Computed values

When InN (P63mc) is measured, the electron affinity is 5.7 eV. Calculations on cubic indium nitride(110) (F-43m) (10.6 Å thick) with PBEsol yield an electron affinity χ of 4.84 eV. Calculations on Sn3GeSi4C8 (R3m) with PBEsol yield an atomic volume of 12.6 A^3/atom. Calculations on In substituting for Ge (site 2 of 2) in Ge3Si3N8 (C2) (1 in 6) with MACE-MPA-0 (machine-learned potential) yield an energy of substitution of 1.93 eV. Calculations on a neutral Sb interstitial ($\mathrm{Sb_{i}}$) in triclinic As$_{2}$Ga$_{5}$InSb$_{4}$ (P1) (24-atom cell, chemical potentials of the pure elements) with LDA (remark: doubtful: it includes the strain energy of another functional's geometry) yield a formation energy E$_{f}$ of 2.12 eV.